- MgIrGa (space group I212121, no. 24), (101) face: RPA, on RPBE's structures CO adsorption energy E_ads calculated within the random-phase approximation (RPA) -1.31 eV
- KGd(CO3)2 (space group C2/c, no. 15): r²SCAN (remark: the magnetic order is undecided) magnetization M 0.00 Bohr magnetons per atom
- Ba4Pt3O9 (space group P1, no. 1): HSE06 with spin-orbit coupling where it matters, at 300 K electron density-of-states effective mass (HSE06) 4.58 mₑ
- Ti4CuO2 (space group P-3m1, no. 164), (10-13) face: r²SCAN surface energy 1.68 J/m²
- Sc5Pd2Bi (space group I4/mcm), (114) surface: r²SCAN surface energy 1.17 J/m²
- AlAsO3 (aluminium arsenite) (space group R-3, no. 148): HSE06+D3 theoretical smallest valence-to-conduction band separation at the same k-point 5.69 eV, bandgap calculated with spin–orbit coupling (SOC) 5.09 eV, volumetric mass density 4.15 g/cm³, decomposition energy ΔE_d (compound minus competing phases) 10 meV per atom
- Ga11Si36C36SbN12 (space group Cm, no. 8): r²SCAN volume per atom 10.6 Å³ per atom
- Hg12Cd11TiO24 (space group C2/m, no. 12): r²SCAN magnetization M 0.00 Bohr magnetons per atom